Relaxed structures from a DFT study of Sc on Si's site next to vanadium (V, which isn't a vacancy) on Si's site in SiC (P63mc)

They can include metastable forms and reference structures, such as a clean host or a free molecule. Learned potentials proposed many of the starting structures, and made any amorphous part.

A periodic cell (C200ScSi198V, charge -1, net moment 1 μB), relaxed in HSE06:
400
Lattice="15.3638 0 0 -7.6819 13.3055 0 0 0 20.1123" pbc="T T T"
Si 0 0 -0.001
Si 3.072 0 -0.001
Si 6.145 0 0
Si 9.218 0.001 -0.002
Si 12.289 0.001 -0.001
Si -1.538 2.662 0
Si 1.536 2.661 -0.001
Si 4.609 2.661 0
Si 7.682 2.662 0
Si 10.754 2.662 -0.001
Si -3.073 5.322 -0.002
Si 9.218 5.322 -0.001
Si -4.61 7.982 -0.001
Si -6.146 10.645 -0.001
Si -3.073 10.645 -0.001
C -0.001 0 1.885
C 3.072 0 1.884
C 6.145 -0.001 1.885
C 9.219 0 1.883
C 12.289 0.001 1.883
C -1.538 2.662 1.884
C 1.537 2.661 1.885
C 4.609 2.661 1.885
C 7.682 2.661 1.885
C 10.754 2.661 1.885
C -3.073 5.321 1.883
C -0.001 5.322 1.882
C 3.073 5.323 1.881
C 6.146 5.322 1.882
C 9.218 5.321 1.884
C -4.609 7.982 1.883
C -1.535 7.982 1.88
C 1.537 7.983 1.882
C 4.608 7.983 1.881
C 7.681 7.982 1.882
C -6.147 10.645 1.884
C -3.073 10.644 1.884
C 0.001 10.644 1.88
C 3.072 10.644 1.882
C 6.143 10.644 1.88
Si -0.001 1.775 2.512
Si 3.072 1.772 2.516
Si 6.146 1.774 2.514
Si 9.218 1.774 2.515
Si 12.291 1.774 2.515
Si -1.536 4.435 2.513
Si 1.537 4.437 2.51
Si 4.609 4.436 2.51
Si 7.682 4.435 2.514
Si 10.755 4.435 2.515
Si -3.072 7.095 2.511
Si 0.001 7.096 2.511
Si 3.073 7.096 2.512
Si 6.144 7.095 2.51
Si 9.218 7.095 2.512
Si -4.61 9.756 2.511
Si -1.534 9.756 2.507
Si 1.537 9.757 2.511
Si 4.608 9.757 2.511
Si 7.679 9.756 2.508
Si -6.144 12.419 2.516
Si -3.075 12.419 2.516
Si 0.001 12.417 2.51
Si 3.072 12.418 2.513
Si 6.143 12.418 2.51
C -0.001 1.776 4.399
C 3.072 1.772 4.408
C 6.146 1.773 4.402
C 9.218 1.773 4.406
C 12.291 1.774 4.405
C -1.535 4.435 4.403
C 1.537 4.44 4.396
C 4.609 4.438 4.397
C 7.682 4.435 4.405
C 10.755 4.435 4.405
C -3.07 7.095 4.4
C 0.002 7.096 4.4
C 3.073 7.096 4.402
C 6.142 7.094 4.398
C 9.218 7.095 4.402
C -4.611 9.756 4.4
C -1.53 9.753 4.393
C 1.537 9.756 4.401
C 4.606 9.755 4.4
C 7.674 9.754 4.394
C -6.145 12.419 4.408
C -3.075 12.419 4.407
C 0.004 12.415 4.397
C 3.072 12.417 4.402
C 6.14 12.416 4.396
Si 3.072 0 5.05
Si 15.357 0 5.017
Si -1.535 2.661 5.028
Si 1.536 2.667 5.019
Si 4.609 2.666 5.021
Si 7.681 2.66 5.03
Si 10.754 2.66 5.029
Si -3.071 5.322 5.027
Si 0.002 5.323 5.025
Si 3.073 5.323 5.025
Si 6.144 5.322 5.025
Si 9.218 5.322 5.028
Si -4.606 7.981 5.022
Si -1.533 7.981 5.023
Si 1.538 7.982 5.025
Si 4.608 7.983 5.025
Si 7.677 7.981 5.019
Si -3.065 10.638 5.012
Si 0.002 10.642 5.024
Si 3.072 10.643 5.025
Si 6.14 10.643 5.021
Si 9.208 10.639 5.017
Si -1.531 13.301 5.021
Si 1.536 13.303 5.026
Si 4.608 13.304 5.026
C 12.286 -0.001 6.91
C 15.346 0.001 6.886
C -1.537 2.663 6.913
C 1.534 2.677 6.891
C 4.611 2.674 6.893
C 7.681 2.66 6.915
C 10.754 2.661 6.913
C -3.07 5.321 6.911
C 0.002 5.325 6.908
C 3.074 5.324 6.909
C 6.145 5.324 6.908
C 9.219 5.322 6.913
C -4.6 7.978 6.902
C -1.529 7.979 6.906
C 1.539 7.982 6.91
C 4.609 7.983 6.91
C 7.674 7.977 6.898
C -3.055 10.628 6.882
C 0.003 10.641 6.908
C 3.071 10.642 6.91
C 6.136 10.642 6.904
C 9.197 10.632 6.896
C -1.523 13.297 6.894
C 1.538 13.303 6.909
C 3.07 0 6.955
Si 1.491 0.913 7.534
Si 4.649 0.908 7.537
Si 7.686 0.883 7.546
Si 10.753 0.885 7.543
Si 13.819 0.889 7.546
Si 3.073 3.547 7.537
Si 9.217 3.548 7.544
Si 12.292 3.548 7.543
Si 0 3.554 7.545
Si 6.145 3.552 7.545
Si -1.532 6.208 7.541
Si 1.538 6.209 7.541
Si 4.61 6.209 7.541
Si 7.679 6.21 7.541
Si 10.759 6.207 7.543
Si 9.218 8.847 7.527
Si -3.064 8.863 7.54
Si 0.003 8.868 7.541
Si 3.074 8.87 7.541
Si 6.146 8.87 7.538
Si -4.604 11.482 7.502
Si -1.535 11.529 7.536
Si 1.536 11.53 7.541
Si 4.604 11.531 7.542
Si 7.664 11.543 7.53
C -4.563 11.26 9.317
C 7.723 0.885 9.436
C 10.75 0.889 9.433
C 13.77 0.906 9.436
C 1.337 1.006 9.355
C 4.8 0.993 9.359
C 3.073 3.548 9.43
C -0.02 3.588 9.436
C 6.163 3.583 9.435
C 9.22 3.55 9.434
C 12.286 3.551 9.433
C -1.532 6.206 9.433
C 1.539 6.212 9.434
C 4.61 6.212 9.433
C 7.679 6.205 9.433
C 10.768 6.188 9.433
C 9.225 8.749 9.388
C -3.037 8.825 9.431
C 0.009 8.867 9.433
C 3.074 8.87 9.433
C 6.144 8.871 9.431
C -1.522 11.528 9.43
C 1.537 11.53 9.433
C 4.585 11.532 9.435
C 7.589 11.592 9.401
Si 6.177 0.015 10.046
Si 15.314 0.041 10.045
Si 1.507 2.684 10.046
Si 4.637 2.677 10.045
Si -4.592 7.961 10.049
V 9.194 10.612 10.011
Sc -4.621 13.278 9.966
Si 9.231 -0.001 10.057
Si 12.271 0.003 10.057
Si -1.544 2.672 10.054
Si 7.684 2.663 10.052
Si 10.753 2.662 10.053
Si -3.066 5.317 10.055
Si -0.003 5.335 10.057
Si 3.075 5.32 10.053
Si 6.15 5.332 10.057
Si 9.22 5.322 10.052
Si -1.518 7.965 10.057
Si 1.542 7.982 10.055
Si 4.61 7.984 10.054
Si 7.678 7.971 10.055
Si -3.036 10.591 10.057
Si 0.006 10.643 10.055
Si 3.065 10.642 10.057
Si 6.125 10.649 10.054
C 6.149 -0.001 11.942
C 12.286 0 11.945
C 15.357 0.008 11.945
C -1.538 2.666 11.943
C 1.535 2.666 11.943
C 4.61 2.664 11.942
C 7.682 2.662 11.941
C 10.754 2.662 11.941
C -3.07 5.323 11.943
C 0.001 5.327 11.946
C 3.074 5.323 11.942
C 6.145 5.326 11.945
C 9.219 5.324 11.941
C -4.606 7.984 11.94
C -1.53 7.981 11.945
C 1.539 7.983 11.943
C 4.609 7.985 11.943
C 7.679 7.983 11.944
C -3.067 10.642 11.947
C 0.002 10.643 11.944
C 3.07 10.644 11.944
C 6.139 10.645 11.945
C 1.539 13.304 11.945
C 9.208 10.653 12.009
C 3.073 0.003 12.107
Si 0.001 1.777 12.571
Si 3.073 1.771 12.59
Si 6.142 1.773 12.568
Si 9.217 1.774 12.568
Si 12.291 1.775 12.569
Si -1.535 4.437 12.571
Si 1.537 4.434 12.57
Si 4.61 4.433 12.569
Si 7.682 4.436 12.567
Si 10.755 4.437 12.567
Si -3.071 7.098 12.57
Si 0.003 7.097 12.574
Si 3.074 7.095 12.569
Si 6.146 7.097 12.572
Si 9.22 7.1 12.567
Si -4.611 9.763 12.57
Si -1.535 9.757 12.574
Si 1.536 9.757 12.572
Si 4.607 9.759 12.572
Si 7.679 9.758 12.579
Si -6.143 12.431 12.603
Si -3.077 12.423 12.592
Si -0.002 12.42 12.57
Si 3.072 12.418 12.573
Si 6.146 12.423 12.571
C 0 1.777 14.468
C 3.073 1.796 14.488
C 6.144 1.774 14.466
C 9.218 1.775 14.462
C 12.291 1.776 14.463
C -1.536 4.437 14.464
C 1.536 4.439 14.465
C 4.611 4.439 14.464
C 7.682 4.436 14.462
C 10.755 4.436 14.461
C -3.072 7.097 14.464
C 0.001 7.097 14.467
C 3.073 7.097 14.463
C 6.145 7.097 14.465
C 9.218 7.098 14.462
C -4.606 9.758 14.471
C -1.533 9.755 14.467
C 1.536 9.757 14.465
C 4.606 9.758 14.465
C 7.672 9.753 14.475
C -6.164 12.42 14.499
C -3.057 12.41 14.489
C 0.003 12.418 14.465
C 3.072 12.418 14.466
C 6.142 12.419 14.467
Si 3.072 0.004 15.075
Si 9.218 0.001 15.083
Si 12.29 0.001 15.083
Si 15.358 0.003 15.095
Si -1.536 2.662 15.084
Si 1.536 2.667 15.091
Si 4.609 2.666 15.09
Si 7.68 2.661 15.082
Si 10.754 2.662 15.081
Si -3.073 5.323 15.082
Si 0.001 5.323 15.084
Si 3.073 5.323 15.083
Si 6.145 5.323 15.082
Si 9.218 5.324 15.081
Si -4.609 7.986 15.084
Si -1.536 7.983 15.084
Si 1.537 7.984 15.084
Si 4.609 7.984 15.083
Si 7.68 7.983 15.086
Si -3.069 10.643 15.092
Si 0 10.645 15.084
Si 3.072 10.645 15.084
Si 6.142 10.645 15.086
Si 9.213 10.645 15.087
Si -1.534 13.304 15.091
C 3.073 0.002 16.972
C 6.149 0.002 16.978
C 9.218 0.002 16.971
C 12.29 0.002 16.971
C 15.358 0.004 16.981
C -1.538 2.663 16.972
C 1.533 2.664 16.978
C 4.612 2.664 16.977
C 7.682 2.662 16.971
C 10.754 2.662 16.969
C -3.074 5.323 16.97
C -0.001 5.323 16.971
C 3.073 5.323 16.97
C 6.146 5.322 16.97
C 9.218 5.323 16.969
C -4.61 7.982 16.972
C -1.537 7.983 16.971
C 1.537 7.984 16.97
C 4.609 7.984 16.97
C 7.682 7.982 16.973
C -3.072 10.642 16.979
C 0 10.645 16.971
C 3.072 10.645 16.971
C 6.143 10.646 16.974
C 9.217 10.642 16.976
Si 1.537 0.887 17.6
Si 4.608 0.887 17.6
Si 7.682 0.889 17.601
Si 10.754 0.888 17.597
Si 13.825 0.889 17.603
Si -0.002 3.549 17.601
Si 3.073 3.548 17.6
Si 6.147 3.549 17.6
Si 9.218 3.549 17.597
Si 12.29 3.549 17.597
Si -1.537 6.209 17.597
Si 1.536 6.209 17.597
Si 4.61 6.209 17.597
Si 7.682 6.209 17.598
Si 10.754 6.209 17.597
Si -3.074 8.87 17.601
Si 0 8.871 17.597
Si 3.073 8.871 17.597
Si 6.146 8.871 17.598
Si 9.218 8.87 17.6
Si -4.61 11.533 17.598
Si -1.537 11.532 17.6
Si 1.536 11.533 17.597
Si 4.608 11.533 17.599
Si 7.682 11.533 17.6
C 1.536 0.887 19.492
C 4.609 0.887 19.492
C 7.682 0.888 19.492
C 10.754 0.888 19.489
C 13.825 0.888 19.494
C -0.002 3.548 19.492
C 3.073 3.549 19.491
C 6.146 3.548 19.492
C 9.218 3.548 19.49
C 12.29 3.549 19.49
C -1.537 6.209 19.489
C 1.536 6.209 19.489
C 4.61 6.209 19.489
C 7.682 6.208 19.489
C 10.754 6.209 19.49
C -3.073 8.869 19.492
C 0 8.87 19.489
C 3.073 8.871 19.489
C 6.145 8.87 19.489
C 9.218 8.87 19.492
C -4.61 11.532 19.492
C -1.536 11.532 19.492
C 1.536 11.533 19.489
C 4.608 11.533 19.49
C 7.681 11.532 19.492
Si -0.001 5.322 20.11
Si 3.073 5.323 20.109
Si 6.146 5.322 20.11
Si -1.537 7.982 20.109
Si 1.536 7.983 20.109
Si 4.609 7.983 20.109
Si 7.682 7.982 20.11
Si 0 10.645 20.109
Si 3.072 10.645 20.11
Si 6.144 10.645 20.109

A periodic cell (C200ScSi198V, charge +1, net moment 1 μB), relaxed in DD-r2SCAN (15.1% exact exchange):
400
Lattice="15.3472 0 0 -7.6736 13.291 0 0 0 20.0951" pbc="T T T"
Si 0 0 -0.002
Si 6.138 0 -0.002
Si -1.536 2.659 -0.001
Si 1.535 2.658 -0.001
Si 4.603 2.658 -0.001
Si 7.674 2.659 -0.002
Si 10.743 2.659 -0.002
Si -3.07 5.316 -0.002
Si -0.001 5.317 -0.002
Si -4.605 7.974 -0.002
Si -1.535 7.974 -0.002
Si -6.139 10.634 -0.002
Si -3.07 10.633 -0.002
C 0 0 1.885
C 3.069 0 1.884
C 6.138 -0.001 1.884
C 9.209 0.001 1.881
C 12.277 0.001 1.881
C -1.536 2.659 1.883
C 1.535 2.658 1.885
C 4.603 2.658 1.885
C 7.674 2.659 1.882
C 10.743 2.659 1.883
C -3.07 5.316 1.883
C -0.001 5.317 1.882
C 3.069 5.318 1.88
C 6.139 5.317 1.881
C 9.208 5.317 1.883
C -4.605 7.974 1.882
C -1.535 7.974 1.882
C 1.534 7.975 1.882
C 4.603 7.975 1.881
C 7.673 7.974 1.88
C -6.14 10.634 1.885
C -3.07 10.634 1.884
C 0.001 10.632 1.88
C 3.069 10.633 1.881
C 6.137 10.633 1.879
Si -0.002 1.774 2.508
Si 3.068 1.771 2.51
Si 6.14 1.773 2.505
Si 9.209 1.772 2.508
Si 12.277 1.773 2.509
Si -1.535 4.431 2.51
Si 1.534 4.433 2.506
Si 4.603 4.434 2.504
Si 7.674 4.431 2.508
Si 10.743 4.431 2.51
Si -3.069 7.088 2.508
Si 0 7.089 2.508
Si 3.069 7.09 2.508
Si 6.138 7.089 2.506
Si 9.208 7.088 2.508
Si -4.604 9.745 2.505
Si -1.533 9.746 2.505
Si 1.535 9.746 2.508
Si 4.602 9.747 2.506
Si 7.67 9.746 2.503
Si -6.137 12.408 2.51
Si -3.072 12.406 2.509
Si 0.003 12.403 2.504
Si 3.07 12.405 2.507
Si 6.136 12.405 2.505
C -0.001 1.775 4.398
C 3.069 1.77 4.409
C 6.14 1.773 4.397
C 9.208 1.772 4.4
C 12.277 1.773 4.401
C -1.535 4.431 4.401
C 1.535 4.435 4.395
C 4.603 4.437 4.393
C 7.673 4.432 4.4
C 10.742 4.431 4.402
C -3.069 7.088 4.4
C 0.001 7.089 4.398
C 3.069 7.09 4.399
C 6.137 7.09 4.397
C 9.207 7.089 4.4
C -4.605 9.746 4.397
C -1.532 9.745 4.396
C 1.535 9.746 4.399
C 4.601 9.746 4.398
C 7.667 9.745 4.392
C -6.137 12.408 4.41
C -3.072 12.406 4.408
C 0.005 12.401 4.393
C 3.07 12.404 4.398
C 6.135 12.404 4.394
Si 3.07 0.001 5.033
Si 9.211 -0.001 5.015
Si 12.275 0 5.017
Si 15.339 0.003 5.008
Si -1.536 2.66 5.02
Si 1.531 2.667 5.013
Si 4.606 2.669 5.001
Si 7.676 2.66 5.016
Si 10.743 2.659 5.02
Si -3.069 5.316 5.02
Si 0 5.318 5.018
Si 3.068 5.32 5.017
Si 6.139 5.32 5.015
Si 9.208 5.317 5.019
Si -4.603 7.972 5.015
Si -1.532 7.972 5.017
Si 1.534 7.975 5.019
Si 4.602 7.975 5.018
Si 7.67 7.973 5.012
Si -3.064 10.626 5.006
Si 0.002 10.631 5.016
Si 3.068 10.633 5.018
Si 6.133 10.632 5.011
Si 9.2 10.627 4.999
Si -1.524 13.288 5
C 12.273 -0.001 6.903
C 15.332 0.001 6.886
C -1.536 2.66 6.907
C 1.532 2.674 6.891
C 4.607 2.681 6.883
C 7.675 2.659 6.905
C 10.742 2.659 6.906
C -3.069 5.317 6.906
C 0 5.321 6.903
C 3.069 5.32 6.904
C 6.139 5.323 6.901
C 9.207 5.318 6.906
C -4.601 7.974 6.905
C -1.531 7.971 6.902
C 1.535 7.975 6.905
C 4.602 7.976 6.904
C 7.668 7.973 6.901
C -3.06 10.62 6.891
C 0 10.631 6.904
C 3.067 10.632 6.904
C 6.131 10.631 6.9
C 9.189 10.623 6.885
C -1.513 13.282 6.883
C 1.539 13.289 6.901
C 3.071 0 6.979
Si 1.481 0.921 7.53
Si 4.657 0.917 7.464
Si 7.688 0.887 7.524
Si 10.743 0.887 7.532
Si 13.799 0.89 7.535
Si 9.211 3.546 7.533
Si 12.276 3.545 7.534
Si -0.006 3.555 7.536
Si 3.065 3.551 7.526
Si 6.146 3.557 7.523
Si -1.534 6.201 7.534
Si 1.533 6.205 7.533
Si 4.602 6.205 7.532
Si 7.673 6.203 7.531
Si 10.744 6.198 7.534
Si -3.06 8.848 7.532
Si 9.205 8.846 7.511
Si 0.002 8.857 7.533
Si 3.067 8.861 7.533
Si 6.133 8.86 7.53
Si -4.608 11.462 7.49
Si -1.531 11.513 7.524
Si 1.535 11.518 7.532
Si 4.597 11.52 7.531
Si 7.656 11.528 7.502
C 4.913 1.063 9.318
C -4.601 11.255 9.344
C 7.709 0.893 9.418
C 10.736 0.888 9.423
C 13.765 0.893 9.425
C 1.354 0.991 9.363
C 3.063 3.545 9.422
C 9.211 3.548 9.424
C 12.271 3.546 9.424
C -0.021 3.578 9.426
C 6.162 3.573 9.418
C -1.536 6.2 9.425
C 1.532 6.206 9.425
C 4.6 6.204 9.425
C 7.672 6.2 9.424
C 10.746 6.192 9.425
C -3.044 8.823 9.424
C 9.2 8.785 9.408
C 0.003 8.857 9.425
C 3.066 8.86 9.425
C 6.13 8.858 9.424
C -1.538 11.515 9.424
C 1.533 11.517 9.425
C 4.592 11.519 9.424
C 7.622 11.551 9.393
Sc 3.117 0.022 9.9
Si 10.742 2.659 10.048
Si 13.803 2.667 10.048
Si -3.066 5.312 10.05
Si 9.209 5.315 10.049
Si 1.536 7.974 10.05
Si 4.594 7.974 10.05
V 9.18 10.606 10.024
Si 12.259 0.001 10.052
Si 15.305 0.04 10.051
Si 1.498 2.686 10.05
Si 4.62 2.742 10.075
Si 7.685 2.666 10.051
Si -0.007 5.329 10.052
Si 3.062 5.325 10.05
Si 6.137 5.337 10.055
Si -4.582 7.953 10.053
Si -1.518 7.955 10.053
Si 7.645 7.958 10.06
Si -3.035 10.567 10.069
Si 0.009 10.621 10.052
Si 3.064 10.627 10.05
Si 6.112 10.623 10.054
Si -1.455 13.268 10.077
Si 1.553 13.283 10.054
C 15.34 0.004 11.932
C 1.531 2.663 11.935
C 4.604 2.665 11.94
C 7.674 2.659 11.931
C 10.741 2.658 11.931
C 13.81 2.66 11.932
C -3.069 5.315 11.932
C -0.001 5.32 11.935
C 3.068 5.317 11.933
C 6.137 5.319 11.935
C 9.207 5.317 11.931
C -4.601 7.969 11.932
C -1.531 7.971 11.935
C 1.535 7.974 11.933
C 4.602 7.975 11.933
C 7.668 7.97 11.936
C -3.061 10.628 11.939
C 0.002 10.631 11.934
C 3.068 10.632 11.933
C 6.134 10.633 11.932
C -1.529 13.288 11.941
C 1.536 13.289 11.935
C 4.599 13.29 11.934
C 3.077 0.005 12.039
C -6.134 10.628 11.952
Si -0.003 1.778 12.566
Si 3.064 1.77 12.579
Si 6.142 1.775 12.567
Si 9.21 1.772 12.563
Si 12.276 1.773 12.563
Si -1.534 4.431 12.564
Si 1.531 4.432 12.566
Si 4.601 4.438 12.573
Si 7.673 4.432 12.564
Si 10.743 4.429 12.562
Si -3.064 7.082 12.566
Si 0.002 7.087 12.568
Si 3.067 7.089 12.565
Si 6.132 7.087 12.57
Si 9.208 7.085 12.564
Si -4.584 9.734 12.568
Si -1.526 9.74 12.572
Si 1.536 9.744 12.566
Si 4.598 9.745 12.566
Si 7.655 9.736 12.566
Si -6.131 12.434 12.571
Si -3.075 12.408 12.582
Si 0.007 12.4 12.573
Si 3.07 12.403 12.567
Si 6.135 12.409 12.565
C 0 1.773 14.454
C 3.069 1.786 14.468
C 6.137 1.771 14.453
C 9.207 1.772 14.451
C 12.277 1.772 14.451
C -1.535 4.43 14.452
C 1.533 4.433 14.454
C 4.604 4.433 14.456
C 7.673 4.43 14.451
C 10.743 4.43 14.45
C -3.069 7.088 14.453
C 0.001 7.088 14.455
C 3.069 7.089 14.452
C 6.137 7.088 14.454
C 9.208 7.089 14.45
C -4.602 9.746 14.453
C -1.532 9.744 14.456
C 1.535 9.746 14.453
C 4.603 9.746 14.452
C 7.672 9.745 14.45
C -6.15 12.401 14.462
C -3.058 12.398 14.469
C 0.003 12.404 14.456
C 3.069 12.404 14.454
C 6.136 12.405 14.452
Si 3.07 0.002 15.068
Si 9.21 0 15.076
Si 12.276 0.001 15.074
Si 15.343 0 15.078
Si -1.535 2.658 15.074
Si 1.533 2.662 15.08
Si 4.603 2.662 15.081
Si 7.673 2.658 15.074
Si 10.743 2.658 15.073
Si -3.069 5.315 15.074
Si -0.001 5.316 15.076
Si 3.067 5.318 15.076
Si 6.139 5.317 15.076
Si 9.209 5.315 15.073
Si -4.603 7.972 15.075
Si -1.533 7.972 15.077
Si 1.535 7.974 15.076
Si 4.602 7.975 15.076
Si 7.673 7.972 15.074
Si -3.064 10.631 15.082
Si 0.002 10.631 15.078
Si 3.069 10.633 15.075
Si 6.136 10.634 15.074
Si 9.206 10.633 15.075
Si -1.532 13.289 15.081
C -0.002 0.001 16.959
C 3.069 0 16.955
C 6.141 0.001 16.961
C 9.208 0.001 16.957
C 12.277 0.001 16.956
C -1.536 2.659 16.957
C 1.532 2.66 16.961
C 4.606 2.66 16.961
C 7.673 2.659 16.957
C 10.743 2.659 16.955
C -3.07 5.316 16.956
C -0.001 5.316 16.958
C 3.069 5.317 16.958
C 6.139 5.316 16.957
C 9.208 5.317 16.955
C -4.604 7.974 16.957
C -1.535 7.974 16.958
C 1.535 7.975 16.957
C 4.604 7.975 16.956
C 7.674 7.975 16.955
C -6.139 10.631 16.957
C -3.07 10.63 16.961
C 0 10.633 16.958
C 3.069 10.633 16.956
C 6.139 10.633 16.955
Si 1.534 0.886 17.585
Si 4.603 0.886 17.585
Si 7.674 0.887 17.587
Si 10.743 0.887 17.584
Si 13.811 0.887 17.586
Si -0.002 3.545 17.587
Si 3.069 3.544 17.587
Si 6.139 3.545 17.587
Si 9.208 3.544 17.584
Si 12.277 3.544 17.585
Si -1.535 6.202 17.585
Si 1.534 6.202 17.585
Si 4.604 6.203 17.585
Si 7.674 6.202 17.584
Si 10.743 6.202 17.584
Si -3.07 8.859 17.587
Si 0 8.86 17.585
Si 3.069 8.861 17.585
Si 6.138 8.861 17.584
Si 9.208 8.861 17.585
Si -4.605 11.52 17.584
Si -1.535 11.519 17.587
Si 1.535 11.519 17.585
Si 4.604 11.52 17.584
Si 7.674 11.519 17.585
C 1.535 0.886 19.475
C 4.604 0.886 19.475
C 7.674 0.887 19.476
C 10.743 0.887 19.473
C 13.812 0.887 19.475
C -0.001 3.544 19.476
C 3.069 3.545 19.475
C 6.139 3.545 19.476
C 9.208 3.545 19.473
C 12.277 3.545 19.474
C -1.536 6.202 19.474
C 1.534 6.203 19.474
C 4.604 6.203 19.473
C 7.674 6.203 19.473
C 10.743 6.202 19.473
C -3.07 8.86 19.476
C 0 8.86 19.474
C 3.069 8.861 19.473
C 6.139 8.861 19.472
C 9.208 8.861 19.474
C -4.605 11.519 19.475
C -1.535 11.519 19.475
C 1.535 11.519 19.473
C 4.604 11.52 19.472
C 7.673 11.519 19.474
Si 3.069 0 20.093
Si 9.209 0.001 20.092
Si 12.277 0.001 20.092
Si 3.069 5.317 20.092
Si 6.139 5.317 20.092
Si 9.208 5.317 20.093
Si 1.534 7.975 20.093
Si 4.604 7.975 20.092
Si 7.673 7.974 20.092
Si 0 10.632 20.092
Si 3.069 10.633 20.092
Si 6.138 10.633 20.091
